Sr2SnPbSi (space group Pm), +2.4% biaxial strain in the (010) plane / HSE06 hybrid DFT / calculated bandgap 0.00 eV
Ta-W-Mo compound TaWMo4 (space group No. 65), biaxially strained by -3% in the (010) plane / DFT (PBEsol) / electronic DOS in a window of about ±0.2 eV centered on the Fermi energy 0.477 states/eV per atom / total energy per atom referenced to zero strain 50.49 meV per atom / average in-plane normal stress (+ tensile, − compressive) -17.53 GPa
CaZn3O4 (calcium zinc oxide) (space group No. 166) / MACE-MPA-0+D3(BJ) (machine-learned potential) (remark: without LO-TO splitting) / maximum zone-center phonon frequency (no LO-TO splitting) 536 cm⁻¹
K2Mg2PSb (space group P4mm) / GW (G0W0 from r2SCAN) / calculated bandgap 2.27 eV
L12 ZrAl3 (space group Pm-3m), at 6 GPa / EAM (force field) (remark: without LO-TO splitting) / maximum zone-center phonon frequency (no LO-TO splitting) 300 cm⁻¹
CsNa2InCl6 (cesium sodium indium chloride) (space group No. 146) / PET-OMAD-S (machine-learned potential) / B0 16 GPa
Ba-Mg-Al compound BaMg6Al2 (space group No. 123) / DFT (PBEsol) / heat of formation -0.07 eV atom⁻¹
CaO2 (calcium oxide) (space group No. 33), biaxially strained by -3% in the (001) plane / r2SCAN+D3(BJ)-ATM (remark: without LO-TO splitting) / maximum zone-center phonon frequency (no LO-TO splitting) 897 cm⁻¹
O2P (space group No. 204) / rVV10 (remark: without LO-TO splitting) / maximum zone-center phonon frequency (no LO-TO splitting) 1375 cm⁻¹
ScAl5N6 (scandium aluminum nitride) (space group No. 115), (110) in-plane biaxial strain of +1.6%, no out-of-plane cell relaxation / evGW@r2SCAN / calculated bandgap 4.53 eV
Ir-Au-Zn compound Ir2AuZn3 (space group No. 65) / HISS / calculated bandgap 0.00 eV
Sn3SiGe4 (space group Cm), at 2 GPa / DFT (PBEsol) / lowest q = 0 optical phonon frequency ν_opt (minus sign if imaginary) 24.02 cm⁻¹
Ag-Au-Sn compound Ag3AuSn2 (space group No. 164), at the lattice parameters of Pd3AuSn2 / MS0 / electronic DOS in a window of about ±0.2 eV centered on the Fermi energy 0.340 states/eV per atom
Ti2AlN (titanium aluminum nitride) (space group No. 194), biaxially strained by +0.5% in the (0001) plane / DFT (PBEsol) / electronic DOS in a window of about ±0.2 eV centered on the Fermi energy 0.464 states/eV per atom / total energy per atom referenced to zero strain 0.638 meV per atom / average in-plane normal stress (+ tensile, − compressive) 1.690 GPa
GeSiTi2 (space group No. 38) / PET-OMat-S (machine-learned potential) / ΘD (elastic) 359.5 K
Ag2HgSSnTe3 (space group No. 8) / r2SCAN meta-GGA / lowest q = 0 optical phonon frequency ν_opt (minus sign if imaginary) 20.27 cm⁻¹
CaO2S (space group No. 41) / DFT-LDA / hole effective mass mh* harmonically averaged over directions 1.560 m_0
Ru-Co-Al compound RuCo2Al3 (space group No. 123) / DFT (PBEsol) / out-of-plane (c-axis) ρλ product 19.48 10⁻¹⁶ Ω m²
La2AlTe (space group Cmcm), on the lattice of La2InTe / DFT (PBEsol) / lowest q = 0 optical phonon frequency ν_opt (minus sign if imaginary) 36.67 cm⁻¹
CdSSn4Te4 (space group No. 160) / DFT-LDA / heat of formation -0.28 eV atom⁻¹
LaIrH6 (lanthanum iridium hydride) (space group No. 166), biaxially strained by -1.2% in the (11-20) plane / DFT (PBEsol) / V/N 8.8 Å3/atom
tetragonal BaO2 (space group No. 139) / revPBE0 / calculated direct band gap 4.674 eV
Pt-Pd-Cd compound PtPd2Cd (space group No. 123), at the lattice parameters of PtPd2In / DFT (PBEsol) / electronic DOS in a window of about ±0.2 eV centered on the Fermi energy 0.919 states/eV per atom / average vF 3.534 10⁵ m/s
ZrSnPtS6 (zirconium tin platinum sulfide) (space group No. 156), [1-100]–[0001] shear strain: +1.5% / HSE06+D3(BJ) / calculated bandgap 1.02 eV